compound  system  theory  remark  log10 of the reaction rate per free site (s⁻¹) from the gas phase at 1 Torr and 200 °C  log10 of the reaction rate per free site (s⁻¹) from the gas phase at 1 Torr and 300 °C  log10 of the reaction rate per free site (s⁻¹) from the gas phase at 1 Torr and 400 °C  log10 of the first-order rate constant in s⁻¹ for barrier crossing from the adsorbed state at 100 °C  log10 of the first-order rate constant in s⁻¹ for barrier crossing from the adsorbed state at 200 °C  log10 of the first-order rate constant in s⁻¹ for barrier crossing from the adsorbed state at 300 °C
(101) face of α-cristobalite (SiO$_2$) bearing 4.9 single silanols (≡Si–OH) per square nanometre  reaction O-GaCl2* + H2O → O-GaCl(OH)* + HCl (co-reactant's ligand exchange; following O-H* + GaCl3 → O-GaCl2* + HCl; the grafted Ga is bonded to one O and one OH of the surface), 1.63 nm² cell  transition-state theory on rev-vdW-DF2//r²SCAN+rVV10  r2SCAN+rVV10 missed its lab check on barriers; a higher saddle may lie on the way  -3.2  -2.4  -1.8  -5.0  -1.3  1.1